Computed values

With r2SCAN, we obtain for the In4AgRh5(101) surface [P4/mmm, tetragonal] (6.2 Å thick film) a surface energy per unit area of 1.90 J/m^2.
Calculations on the (110) surface of MoRhPt [I4mm] (5.8 Å film) with HSE06 (remark: doubtful: it includes the strain energy of another functional's geometry) yield a surface energy per unit area of 2.85 J/m^2.
Calculations on the (010) surface of CaScAuTe3 [P21/m] (10.3 Å film) with PET-MAD-S 1.6 (machine-learned potential) yield a surface energy per unit area of 0.58 J/m^2.
With HSE06, we obtain for the AuTiZr2(110) surface [P4/mmm, tetragonal] (6.6 Å thick film) (remark: doubtful: it includes the strain energy of another functional's geometry) a surface energy per unit area of 1.68 J/m^2.
With PET-MAD-S 1.6 (machine-learned potential), we obtain for the CoTi2(100) surface [I4/mcm, tetragonal] (11.6 Å thick film) a surface energy per unit area of 2.40 J/m^2.
With r2SCAN, we obtain for the W2NbGe2Si4(110) surface [I4mm, tetragonal] (9.2 Å thick film) a surface energy per unit area of 2.12 J/m^2.
Calculations on the Mo4W5(100) surface [C2/m, monoclinic] (18.9 Å thick film) with r²SCAN+rVV10+SOC (remark: doubtful: it includes the strain energy of another functional's geometry) yield a surface energy per unit area of 4.47 J/m^2.
With PBEsol, we obtain for the NiPt3Co3(11-20) surface [R3m, rhombohedral] (5.3 Å thick film) a surface energy per unit area of 2.37 J/m^2.
With r2SCAN, we obtain for the (11-20) surface of Ca3InO [P63/mmc] (13.7 Å film) a surface energy per unit area of 0.94 J/m^2.
With PET-MAD-S 1.6 (machine-learned potential), we obtain for the PdPt2Ge4(11-20) surface [R-3m, rhombohedral] (7.9 Å thick film) a surface energy per unit area of 1.03 J/m^2.
With PET-OMat-S (machine-learned potential), we obtain for the Lu2S2Te(010) surface [Immm, orthorhombic] (13.1 Å thick film) a surface energy per unit area of 0.36 J/m^2.
With MACE-MPA-0 (machine-learned potential), we obtain for the Al2Ni2Co(001) surface [I4/mmm, tetragonal] (14.4 Å thick film) a surface energy per unit area of 2.92 J/m^2.